First-principles data

Within LDA on rescaled PBEsol geometries, the B step (close-packed, with a triangular microfacet) on the (111) surface of CoSi2 (fluorite structure, unreconstructed, terrace ending in a whole Si-Co-Si layer, one layer high, from the vicinal (553) surface with terraces 14.1 Å wide, third lowest-energy edge termination in PBEsol at midway chemical potentials, whose least coordinated atom is Co with 4 neighbours, with 1 fewer Si atom per period than the crystal and its terraces would have) (remark: the same calculation in r2SCAN+rVV10 missed its lab check) is found to have a step formation energy per period at chemical potentials midway between the elemental limits of 1664 meV, a step formation energy β per unit length (chemical potentials halfway between the elemental limits) of 445.2 meV/Å, a step formation energy per period in the Co-rich limit (μ_Co of pure Co) of 1203 meV and a step formation energy per period in the Si-rich limit (μ_Si of pure Si) of 2126 meV. the electron-attachment-induced cleavage of vapor-phase SiBr₂I into neutral SiBrI and the atomic bromine anion was studied in B2GP-PLYP-D3(BJ)//ωB97X-D3(BJ) (remark: not checked against measurements), where its thermodynamic threshold (T = 0 K) equals -0.97 eV. a free-standing (112) film of 8 cation layers cut from tetragonal (P42/nmc) Hf0.5Zr0.5O2 (indexed on a 3.6 × 3.6 × 5.2 Å cell, Hf and Zr in alternate planes, with 3 HCl taken up on each face per 37 Å² cell) was studied in r2SCAN on r2SCAN+rVV10 geometries (remark: not checked against measurements; it may have no barrier to the lower form; rough, as the bare film leaves this phase; only metastable), where its E_ads per HCl on the clean slab (negative if exothermic) equals -1.314 eV. Within scalar-relativistic r2SCAN, an isolated Xe⁰–Cs⁰ atom pair (lowest electronic state found) is found to have a ΔE from the lowest to the next-lowest electronic configuration found at R = 1.2 Å of 0.21 eV, a ΔE from the lowest to the next-lowest electronic configuration found at R = 1.3 Å of 0.09 eV, a ΔE from the lowest to the next-lowest electronic configuration found at R = 1.4 Å of 0.67 eV, a ΔE from the lowest to the next-lowest electronic configuration found at R = 1.5 Å of 0.93 eV and a ΔE from the lowest to the next-lowest electronic configuration found at R = 1.6 Å of 0.25 eV. Within r2SCAN+rVV10, EtSH adsorbed on amorphous Si3N4 with 4.3 NH2 and 4.3 NH per nm² (coverage 0.86 per nm², intact) (remark: one small patch, and a learned potential made the glass; the surface is metastable, as it has a lower form) is found to have a Q_Bader(adsorbate), net of -0.03 e and a vacuum level shift ΔE_vac due to adsorption of 0.21 eV. Within r2SCAN ΔSCF, an O atom (neighbours Ga at 1.93 Å (which has 5 O), Zn at 1.93 Å (5 O), Zn at 1.96 Å (3 O), In at 2.54 Å (6 O); 2.88 Å from the defect) at interstitial H (charge -1; as H on metal; nearest metals Zn at 1.6 Å, Zn at 1.7 Å, In at 3.2 Å, In at 3.2 Å and Ga at 3.3 Å) in InGaZnO₄ (amorphous) (remark: not checked against measurements; a learned potential made the glass; usually not the lowest form at this charge; without the cell's charged background, about 0.2 eV higher per unit of positive charge) is found to have an O 1s core-level binding energy shift relative to the O average in the defect-free film of -0.31 eV. (2,4-dimethylpentadienyl)(ethylcyclopentadienyl)ruthenium adsorbed on a full inhibitor layer of butylphosphonic acid (bound by BuPO3H2 + OH* → PC4H10O3* + H2O; 3.4 per nm²) on amorphous SiO₂ film surface with an areal OH density of 4.1/nm² (1.45 nm² cell) was studied in transition-state theory on rev-vdW-DF2//r2SCAN+rVV10 (remark: not checked against measurements; one patch of a glass that a learned potential made; the slab has a lower form; with estimated vibrations), where its base-10 logarithm of the rate constant for desorption of the intact molecule in s⁻¹ at 150 °C equals 11.7. Within transition-state theory on r2SCAN-D4//PBE0-D3(BJ), the gas-phase reaction TaEtF4 → TaHF4 + C2H4 (remark: not checked against measurements; the saddle lies below the separated products) is found to have a base-10 logarithm of the high-pressure limiting rate constant (in s⁻¹) at 200 °C of -3.4, a base-10 logarithm of the high-pressure limiting rate constant (in s⁻¹) at 300 °C of -0.6 and a base-10 logarithm of the high-pressure limiting rate constant (in s⁻¹) at 400 °C of 1.4. Within HSE06 ΔSCF on HSE06+D3(BJ) geometries, a Se atom (bonded to 3 W at 2.49 to 2.54 Å; 3.1 Å from the defect's centre; 1.7 Å into the monolayer WSe2 from the interface) at a Se vacancy (charge 0; 1.6 Å into the monolayer WSe2 from the interface) in a stack of a-HfO₂-coated WSe₂ monolayer (remark: atoms' shifts narrowly missed their lab check; one small model of the interface) is found to have a core-level Se 3d binding-energy shift (relative to the mean line inside the monolayer WSe2 without the defect) of -0.03 eV. Within RPBE//rev-vdW-DF2, the reaction cyclo[C(CHCH)CCCHCH]* → cyclo[C(CH)CCCHCH]* + CH* on Si-terminated NiSi2(111) (remark: not checked against measurements) is found to have a Δ_rE for separately adsorbed species of 1.53 eV. an isolated Fe⁰–Co⁰ atom pair (lowest electronic state found, classical scattering by the repulsive part of the potential, by centre-of-mass energy) was studied in scalar-relativistic ωB97M-V (remark: not checked against measurements), where its momentum transfer cross-section σ_mt at a collision energy of 100 eV equals 2.96 Å², its momentum transfer cross-section σ_mt at a collision energy of 300 eV equals 1.88 Å², its momentum transfer cross-section σ_mt at a collision energy of 1000 eV equals 1.03 Å² and its momentum transfer cross-section σ_mt at a collision energy of 3000 eV equals 0.550 Å². Within r2SCAN+rVV10, an m-ZrO₂ (011) slab in vacuum (P21/c, 10 cation layers) (bare) (remark: not checked against measurements) is found to have an effective co-ordination number of cation layer 1, counting inwards from each face and averaging the two of 5.2, an effective co-ordination number of cation layer 2, counting inwards from each face and averaging the two of 6.4, an effective co-ordination number of cation layer 3, counting inwards from each face and averaging the two of 6.8, an effective co-ordination number of cation layer 4, counting inwards from each face and averaging the two of 6.7 and an effective co-ordination number of cation layer 5, counting inwards from each face and averaging the two of 6.8.